First-principles data

Sr2ScRh4Sn3 (P-4m2, no. 115); r²SCAN; number of electrons in occupied 5p states per Sn atom 2.9; normalized first moment of the occupied Sn 5p projected density of states about EF -2.97 eV
C54-TiSi2; r²SCAN; average Bader volume of Ti 9.7 Å³; average Bader volume of Si 16.1 Å³
Hf2Co3Ni (R-3m, no. 166); r2SCAN with spin–orbit coupling; MCA constant -2.22 MJ/m³; MAE -0.38 meV per magnetic atom; magnetic polarization J (spin only) 0.46 T
NaPuO2 (C2/c, no. 15); r²SCAN; average volume per atom 14.9 Å3/atom
HT-clinoenstatite MgSiO3; r²SCAN; mean net atomic charge of Mg from Bader analysis 1.77 e; mean net atomic charge of Si from Bader analysis 3.33 e; mean net atomic charge of O from Bader analysis -1.70 e
CaLa2CrO6 (P-1, no. 2); r2SCAN+U; EFG Vzz (Ca) -2.18 ×10²¹ V/m²; quadrupole asymmetry parameter for calcium 0.87; Ca NQCC (absolute value) 2.15 MHz; maximum calcium nuclear quadrupole resonance (NQR) frequency 0.424 MHz; EFG Vzz (La) -13.5 ×10²¹ V/m²; quadrupole asymmetry parameter for lanthanum 0.77
RbPb2PuO6 (R3, no. 146); r²SCAN; average volume per atom 18.4 Å3/atom
La2NiAu (Pmn21, no. 31); r²SCAN; number of electrons in occupied 5d states per La atom 2.3; normalized first moment of the occupied La 5d projected density of states about EF -1.96 eV; number of electrons in occupied 4f states per La atom 0.2; normalized first moment of the occupied La 4f projected density of states about EF -1.78 eV; number of electrons in occupied 3d states per Ni atom 8.9; normalized first moment of the occupied Ni 3d projected density of states about EF -1.63 eV
NaBrF2 (P63/mmc); r²SCAN; calculated Eg 1.97 eV
La6Zn2Ga (Fmmm, no. 69); r²SCAN; G-modulus 22.6 GPa; Young's modulus of elasticity 56.3 GPa; Poisson's ratio ν 0.25; volumetric mass density 6.26 g/cc; K 36.5 GPa; universal elastic anisotropy index 0.54
Mn3CrTe4 (P-3m1, no. 164); r²SCAN; N(EF) 0.51 per eV per atom
Zr4Mn3Ir (P2/m); r²SCAN; number of electrons in occupied 4d states per Zr atom 3.2; normalized first moment of the occupied Zr 4d projected density of states about EF -2.08 eV; number of electrons in occupied 3d states per Mn atom 5.6; normalized first moment of the occupied Mn 3d projected density of states about EF -2.56 eV; number of electrons in occupied 5d states per Ir atom 8.0; normalized first moment of the occupied Ir 5d projected density of states about EF -3.51 eV
TlNiAtO6 (P312, no. 149); r2SCAN+U; E_f -0.62 eV atom⁻¹
EuCd2As2 (P-3m1, no. 164); r2SCAN+rVV10; imaginary dielectric function ε2 (interband only) at 3 eV 14; imaginary dielectric function ε2 (interband only) at 5 eV 10
Mn7B3 (P63mc, no. 186); r²SCAN; PDOS(EF) of manganese 3d orbitals per eV per atom of Mn 0.61; PDOS(EF) of boron 2p orbitals per eV per atom of B 0.18
Ce2OSBr2 (Pmc21, no. 26); r2SCAN+rVV10; effective electron mass in the a direction 1.9 mₑ; effective electron mass in the c direction 2.1 mₑ; electron mass parallel to the b-axis 30 mₑ
K3Dy3PaS8 (R-3m); r2SCAN+rVV10; total mag. moment w/o 4f contribution 0.00 μB per formula unit
RaCa2MgSi2O8 (P-3, no. 147); r²SCAN; number of electrons in occupied 3p states per Si atom 0.9; mean energy of the filled silicon 3p states measured from the valence band edge -3.59 eV; number of electrons in occupied 2p states per O atom 5.3; mean energy of the filled oxygen 2p states measured from the valence band edge -2.06 eV
Cu3Si (P63/mmc); r²SCAN; PDOS(EF) of copper 3d orbitals per eV per atom of Cu 0.11; PDOS(EF) of silicon 3p orbitals per eV per atom of Si 0.44
MgPtZn4 (F-43m, no. 216); r²SCAN; imaginary dielectric function ε2 (interband only) at 0.5 eV 0.00; imaginary dielectric function ε2 (interband only) at 0.75 eV 0.50; imaginary dielectric function ε2 (interband only) at 1 eV 5.6; imaginary dielectric function ε2 (interband only) at 1.25 eV 15; imaginary dielectric function ε2 (interband only) at 1.5 eV 29; imaginary dielectric function ε2 (interband only) at 2 eV 31
Nb3Rh3Ir2 (Pmmm, no. 47); r²SCAN; unscreened Drude plasma energy 4.93 eV; minimum principal-axis bare plasma energy ħω_p,min 4.04 eV; lowest plasmon frequency 12.62 eV; αs (opaque sample) 36 %; light transmittance τv of a 10 nm layer 11 %; hyperbolic bandwidth 0.00 eV
CaRhIn (P-62m, no. 189); r²SCAN; unscreened Drude plasma energy 4.04 eV; minimum principal-axis bare plasma energy ħω_p,min 3.52 eV; lowest plasmon frequency 9.96 eV; localized surface plasmon resonance quality factor −ε1/ε2 at 633 nm 0.34; αs (opaque sample) 36 %; light transmittance τv of a 10 nm layer 25 %
Mg6RhAg2 (P-3m1); r²SCAN; imaginary dielectric function ε2 (interband only) at 3 eV 6.7; imaginary dielectric function ε2 (interband only) at 5 eV 2.5
Ba3(BO3)2 (R-3c, no. 167); r2SCAN shifted to the HSE06 gap; static refractive index n(0) 1.74; electronic part of the relative permittivity (εel) 3.03; refractive index at a wavelength of 589 nm 1.76; long-wavelength birefringence 0.097; Δn at 589 nm 0.102; Abbe number 54; vs measured: Ba3(BO3)2 (phase not stated): refractive index 1.768 (at 589 nm, greatest principal value)
Y2HfTaN4 (P2/m); r²SCAN; average volume per atom 12.5 Å3/atom
Sc4Pt9Al24 (P-1); r²SCAN; average volume per atom 16.4 Å3/atom
K2Mg(SO4)2·2H2O (P-1, no. 2); r²SCAN; ΔE(VB1–VB2) 0.04 eV
Sc5BiSb4 (Immm, no. 71); r2SCAN+rVV10; absorption cross section per unit volume of a small sphere in water from 400 to 700 nm 12 μm²/μm³; absorption cross section per unit volume of a small sphere in water from 700 to 1350 nm 4.3 μm²/μm³
CeAg2Sc2S6 (C2/m, no. 12); r²SCAN; hole effective mass mh* at 5° from the (001) normal 0.59 mₑ; valence-band hole effective mass at an angle of 5° to a 0.80 mₑ; hole effective mass along b 2.6 mₑ
Zr2Te3 (C2/m, no. 12); r2SCAN+rVV10; average volume per atom 28.1 Å3/atom
Sb3As (R-3m, no. 166); r2SCAN+rVV10; absorption cross section per unit volume of a small sphere in water from 400 to 700 nm 2.5 μm²/μm³; absorption cross section per unit volume of a small sphere in water from 700 to 1350 nm 0.66 μm²/μm³
Hf5NbC5 (C2/m, no. 12); r²SCAN; elastic modulus c11 453 GPa; elastic modulus c12 104 GPa; elastic modulus c13 125 GPa; elastic modulus c22 484 GPa; elastic modulus c23 104 GPa; elastic modulus c33 442 GPa